First-principles data

Crystal & Space group & Functional & Remark & Formation energy [eV per atom] & measured \\
\hline
Pt3Cd & Cmmm, orthorhombic & PET-OMat-S (machine-learned potential) & - & -0.2 & - \\
Ca2AlNbO6 & Fm-3m, cubic & HSE06 hybrid DFT & - & -3.1 & - \\
MnNi2Pt9 & P-3m1, trigonal & r2SCAN meta-GGA & doubtful & -0.2 & - \\
B4PAsSb2 & Pmm2, orthorhombic & PET-MAD-S 1.6 (machine-learned potential) & - & 0.1 & - \\
Hf3ZrSn2C2 & P3m1, trigonal & MS-B86bl & doubtful: it includes the strain energy of another functional's geometry & -0.8 & - \\
YBiO3 & R3c, rhombohedral & DFT-LDA & doubtful: it includes the strain energy of another functional's geometry & -2.7 & - \\
Zr2Au2GaAl & P-6m2, hexagonal & SG4 & - & -0.6 & - \\
CsScCdF6 & P312, trigonal & r2SCAN meta-GGA & - & -3.4 & - \\
CsRb2SbF6 & R3, rhombohedral & PBEsol+D3 & - & -2.8 & - \\
MnIn2S2Se2 & P1, triclinic & r2SCAN meta-GGA & - & -0.8 & - \\
TiPd2Cu & I4/mmm, tetragonal & PET-OMat-S (machine-learned potential) & - & -0.5 & - \\
NaMoGa2F6 & Fm-3m & HSE06 hybrid DFT & - & -2.2 & - \\
LiCuP2 & C2/m, monoclinic & DFT-LDA & doubtful: it includes the strain energy of another functional's geometry & -0.1 & - \\
AgNO3 & R-3c & DFT (PBEsol) & - & -0.3 & AgNO3 (Pbca): formation enthalpy -124.4 kJ/mol (298 K) \\
TaMo2 & Cmcm, orthorhombic & DFT (PBEsol) & - & -0.2 & - \\
NaBa2SbO & P4/mmm & MACE-MPA-0+D3(BJ) (machine-learned potential) & - & -1.6 & - \\
TiMo2Co & Imm2, orthorhombic & MACE-MPA-0 (machine-learned potential) & - & 0.0 & - \\
MgAu2SiSSe3 & Cm, monoclinic & r2SCAN meta-GGA & - & -0.5 & - \\
Pt3Au6Zn2Hg & Cmm2, orthorhombic & DFT-LDA & doubtful: it includes the strain energy of another functional's geometry & -0.1 & - \\
Fe3Se & Cmcm, orthorhombic & HSE06 hybrid DFT & - & -0.1 & - \\
SrCaAu2Zn & Imm2, orthorhombic & MS-PBEl & - & -0.6 & - \\
PbHg2MgTeS3 & P1, triclinic & DFT (PBEsol) & - & -0.5 & - \\
TaCuIrAl & Pmmm, orthorhombic & DFT (PBEsol) & - & -0.3 & - \\
Y2TeH4 & R-3m, rhombohedral & DFT (PBEsol) & - & -0.9 & - \\
BeAl2Te2Se2 & P1 & r2SCAN+rVV10 & - & -0.7 & - \\
ScTiRh & P-62m, hexagonal & DFT-LDA & doubtful: it includes the strain energy of another functional's geometry & -0.6 & - \\
NaBa2O6I & Fm-3m & HSE06 hybrid DFT & - & -1.8 & - \\
Sc2ZrZn6 & P6/mmm & rVV10 & doubtful: it includes the strain energy of another functional's geometry & -0.3 & - \\
Nb3IrPd2 & P4/mmm, tetragonal & DFT-LDA & - & -0.4 & - \\
CuAuSn & P4/nmm, tetragonal & r2SCAN+rVV10 & - & 0.0 & - \\
Hf2TiAl & P4/mmm, tetragonal & DFT (PBEsol) & - & -0.2 & - \\
ZrRu2Sb & P4/mmm, tetragonal & r2SCAN meta-GGA & - & -0.5 & - \\